Simulation summary

CoIn2, (101) film, about 8 Å thick, with Ir for the outermost Co; GGA-PBEsol; magnetization M: 0.10 Bohr magnetons per atom
BaMg2Au4Zn (R-3m), Al substituting for Mg, 12.5% Al; r²SCAN; a: 4.528 Å; lattice parameter c: 29.18 Å; average bond length at the dopant site (7 nearest neighbors): 2.699 Å; relative change in volume per atom: -0.440 %
As1 Ca2 Mg1 P1 (Cmc21, orthorhombic); GGA-PBEsol; harmonic average of the effective mass of holes over crystal directions: 1.584 m₀; modulus of rigidity (Hill average): 31.95 GPa; E_Hill: 78.96 GPa; Voigt-Reuss-Hill Poisson ratio ν_VRH: 0.236; longitudinal acoustic velocity (polycrystalline average): 5.621 km/s
Ba1 F8 Sn2 V1 (P-1, triclinic), (010) surface plane, thickness t = 16.5 Å; r²SCAN; highest spin magnetic moment among all atomic sites: 2.410 Bohr magnetons